Q: What does r²SCAN-L give for Li5Y3 [Amm2] (remark: doubtful: it includes the strain energy of another functional's geometry)?
A: The ΔE_f is 0.16 eV per atom.

Q: What does DFT-PBEsol give for Cs2Au4AsP [Amm2] (remark: doubtful)?
A: The m_h* (harmonic average over directions) is 0.584 m₀.